Simulation summary

1. MgZr5V4F30 (space group R-3): r²SCAN+U shear modulus G 19.5 GPa, Young's modulus of elasticity 31 GPa